HSE06 at r2SCAN's lattice run on elemental silicon, pair made of fluorine in an interstitial position and oxygen in an interstitial position (F(i)–O(i)), q = +1, point group C1, approximately Cs finished: average distance between the defect O and its 2 neighbouring Si atoms in a supercell of 64 lattice sites sampled at a single k-point = 1.635 Å, minimum F-Si bond distance at the defect in the 64-site cell with one k-point = 1.717 Å